{"compound": "CN4Si2", "space_group": "Aea2", "system": "Ru interstitial", "method": "DFT-r2SCAN", "remark": "this charge state isn't settled", "r_min(Ru–N), charge state q = +2 [angstrom]": 2.12}